crystal  symmetry  system  theory  remark  work function Φ [eV]
(11-20) hexagonal InSnSb surface  #186  8.5 Å slab  HISS  -  4.22
(100) tetragonal Cu5Al2Si surface  #139  5.6 Å slab  r2SCAN  -  4.57
(100) tetragonal Ir2PdSi2 surface  #127  10.5 Å slab  LDA  -  5.31
(010) monoclinic LaPdCuSn2 surface  #11  11.1 Å slab  r²SCAN+SOC  -  4.03
(100) tetragonal CoPdNi2 surface  #119  5.4 Å slab  HSE06  -  4.28
PtPdNi2  -  slab cut parallel to the (11-20) plane, ≈8-Å-thick layer  BEEF-vdW  -  5.03
SrMgSi  Pnma  (100) surface, 11.6 Å film  PBEsol  -  4.18
IrRh2Co4  C2/m  (100) surface, 12.7 Å film  HSE12s  doubtful  4.18
ZrPt7Si2  I4/mmm  (100) surface, 7.9 Å film  r2SCAN  -  5.02
(101) tetragonal Ti2Co2Cu surface  #127  10.5 Å slab  r²SCAN+rVV10  -  3.82
(101) tetragonal MnAu4Ag surface  #123  6.3 Å slab  r²SCAN+rVV10  not the ground state  4.85
Ta7Mo  -  slab cut parallel to the (100) plane, ~9 Å thick ({110} of the parent cubic lattice), outermost Mo replaced by Cr  r2SCAN  -  4.79
(100) tetragonal ScAlGe surface  #129  7.7 Å slab  HSE06  -  3.82
(001) orthorhombic V3Mo surface  #63  8.6 Å slab  vdW-DF3-opt2  -  4.91
V2Al3  -  slab cut parallel to the (100) plane, ~9 Å thick ({310} of the parent cubic lattice), outermost Al replaced by In  MS0  -  4.05
ScZrGa4  Imm2  (010) surface, 9.8 Å film  HSE06  -  4.25